- slab model of the orthorhombic Pca21 Hf0.5Zr0.5O2 (001) surface (free-standing, 6 cation layers), polar c axis, alternating Hf and Zr planes, 2 NH3 adsorbed on each surface per 26 Å² cell, surfaces labeled by the as-cut polarization: r²SCAN+rVV10 (remark: not checked against measurements; the film left that phase as it relaxed, and what it became depends on the search) interlayer spacing between cation layers 1 and 2 (numbered from the positively polarized surface) 2.276 Å, interlayer spacing between cation layers 2 and 3 (numbered from the positively polarized surface) 2.835 Å, interlayer spacing between cation layers 3 and 4 (numbered from the positively polarized surface) 2.306 Å, interlayer spacing between cation layers 4 and 5 (numbered from the positively polarized surface) 2.834 Å, interlayer spacing between cation layers 5 and 6 (numbered from the positively polarized surface) 2.309 Å
- unsupported (-101) nanosheet comprising 8 cationic layers of m-ZrO2 (P21/c), bare 1×2 slab: r²SCAN+rVV10 (remark: not checked against measurements) distance between cation planes 1 and 2, counting inward from the surface (average of top and bottom faces) 1.739 Å, distance between cation planes 2 and 3, counting inward from the surface (average of top and bottom faces) 1.867 Å, distance between cation planes 3 and 4, counting inward from the surface (average of top and bottom faces) 2.008 Å, distance between cation planes 4 and 5, counting inward from the surface (average of top and bottom faces) 1.912 Å
- a free-standing (100) film of 8 cation layers cut from tetragonal (P42/nmc) HfO2, indexed on a 3.6 × 3.6 × 5.2 Å cell, 1×2 cell, bare: r²SCAN+rVV10 (remark: not checked against measurements; it may have no barrier to the lower form; only metastable) interlayer spacing between cation layers 1 and 2 (numbered from the surface with the higher vacuum level) 1.494 Å, interlayer spacing between cation layers 2 and 3 (numbered from the surface with the higher vacuum level) 1.966 Å, interlayer spacing between cation layers 3 and 4 (numbered from the surface with the higher vacuum level) 1.690 Å, interlayer spacing between cation layers 4 and 5 (numbered from the surface with the higher vacuum level) 1.899 Å, interlayer spacing between cation layers 5 and 6 (numbered from the surface with the higher vacuum level) 1.631 Å, interlayer spacing between cation layers 6 and 7 (numbered from the surface with the higher vacuum level) 2.114 Å